Calculated properties

* A15 V3Pb: MS2 calculated band gap Eg 0.00 eV [measured: band gap 0 eV (A15, a metal, no gap)]
* ordered Hf0.5Zr0.5O2 [Pmmn], at p = 8 GPa: PBEsol calculated band gap Eg 4.12 eV